First-principles data

Q: What does DFT (r2SCAN) give for tetragonal Ca2 Mo1 O8 W1 [I-4] (remark: doubtful: it includes the strain energy of another functional's geometry)?
A: The formation enthalpy is -2.81 eV/atom.

Task: estimate the PBE+D3 result for a sheet of In2Ga2SSe3 [Cm] (1 layer).
Answer: calculated energy gap 1.64 eV

Experimentally, SiO2 (amorphous) has an ionisation energy of 9.4 eV.
Task: estimate the r2SCAN+D4 result for a (001)-oriented surface of stishovite (silica) (8.1 Å thin film).
Answer: ionization potential 7.20 eV

Q: What does DFT (r2SCAN) give for Lu_La in tetragonal B1 C1 La1 [I4mm] (1 out of 8)?
A: The ΔE_sub is -0.17 eV.

Task: estimate the DFT-PBEsol result for neutral V_P (next to 4 Al) in tetragonal Al1 In1 P1 Sb1 [P-4m2] (32-atom cell, μi = μi(pure element)).
Answer: defect formation energy 3.22 eV

Task: estimate the RPBE result for a neutral F interstitial in In3GaO6 [R3] (40-atom cell).
Answer: calculated largest energy gap near the Fermi level 1.367 eV and calculated occupied-unoccupied gap 0.000 eV

Q: What does DFT-PBEsol give for the tetragonal Ge2 Ni2 Sr1(101) surface [I4/mmm] (3.8 Å thin film)?
A: The E_vac − EF is 4.46 eV.

Task: estimate the r2SCAN+D3(BJ)-ATM result for monoclinic S4 Se2 W3 [Cm].
Answer: formation enthalpy -0.87 eV/atom

Task: estimate the DFT-PBE result for the tetragonal In1 N5 Sc2 Y2(110) surface [I4mm] (4.7 Å thin film).
Answer: calculated energy gap 0.67 eV

Q: What does PBE+D3 give for Si substituting for As (site 1 of 2) in Rb3As5O9 [P31m] (1 in 10)?
A: The net spin magnetization integrated over the cell is 1.003 μ_B and the maximum atom-resolved spin moment is 0.232 μ_B.

Q: What does PET-OMat-S (machine-learned potential) give for trigonal Ag1 Al3 Co1 Ni1 [P3m1]?
A: The formation enthalpy is -0.35 eV/atom.

Q: What does DFT (LDA) give for the cubic iron monoaluminide(110) surface [Pm-3m] (10.1 Å thin film)?
A: The total magnetic moment per atom is 0.55 μ_B/atom.

Q: What does DFT (r2SCAN) give for the hexagonal Au1 Cu1(11-20) surface [P-6m2] (7.1 Å thin film)?
A: The D(E) averaged from about 0.2 eV below to about 0.2 eV above EF is 0.313 states/eV per atom.

Task: estimate the r2SCAN+D3(BJ) result for the (010) surface of InGaAlAs3 [Imm2] (4.2 Å film).
Answer: electron affinity (EA) 3.71 eV

Task: estimate the DFT-PBE result for the tetragonal Cd3 Hg2 Se1 Te4(100) surface [I-4m2] (4.6 Å thin film).
Answer: specific surface energy 0.14 J/m2

Q: What does DFT (r2SCAN) give for Si_B in a sheet of boron nitride (1 out of 16) (remark: doubtful)?
A: The ionization potential is 4.73 eV.

Q: What does PBE+D3(BJ) give for As_Te (site 1 of 4) in rhombohedral Cd3 Hg1 Te4 [R3m] (1 out of 16)?
A: The calculated occupied-unoccupied gap is 0.000 eV.

Task: estimate the PBE+D3(BJ) result for a freestanding sheet of monoclinic Nb1 Pd1 S6 Ta1 [Cm] (2-layer).
Answer: cleavage energy 0.54 J/m2

Q: What does PET-MAD-S 1.6 (machine-learned potential) give for cubic Br6 Ca1 Cs2 Zn1 [Fm-3m]?
A: The shear modulus (VRH average) is 13.37 GPa, the Young's modulus (Voigt–Reuss–Hill average) is 34.23 GPa, the stiffness matrix element C11 is 42.06 GPa, the stiffness matrix element C12 is 17.85 GPa and the stiffness matrix element C44 is 14.29 GPa.

Task: estimate the DFT-PBE result for neutral V_O (site 2 of 3) in trigonal Mg1 O6 Zn5 [P31m] (36 atoms/cell).
Answer: mean radial shift ⟨Δr⟩ of the defect's first neighbours (negative if inward) -0.186 Å and maximum atomic displacement in the host lattice 0.214 Å

Q: What does DFT-PBE give for WVS2Se2 [P-6m2]?
A: The D(E) averaged from about 0.4 eV below to about 0.4 eV above EF is 0.237 states/eV per atom, the spin polarization ratio near the Fermi energy is -12.04 % and the maximum atom-resolved spin moment is 1.065 μ_B.

Task: estimate the PET-OMat-S (machine-learned potential) result for orthorhombic Cr1 N2 W1 [Pmm2].
Answer: V/N 9.3 A^3/atom

Q: What does SevenNet-0 (machine-learned potential) give for rhombohedral Cu5 Ni1 O8 [R-3m]?
A: The V/N is 10.3 A^3/atom.

Q: What does DFT (r2SCAN) give for In2GaAlSb4 [I-42m]?
A: The V/N is 32.1 A^3/atom.